Simulation summary

- PdNiAuIn2 in P3m1: PBEsol heat of formation -0.22 eV per atom
- NaMoO3F in P21/m, No. 11: PBEsol heat of formation -2.27 eV per atom
- Ca6Ir6AlGa2 in Immm: r²SCAN heat of formation -0.67 eV per atom
- ordered Mg0.25Cd0.75Te0.25Se0.75 in R3m, No. 160: HSE06 heat of formation -0.85 eV per atom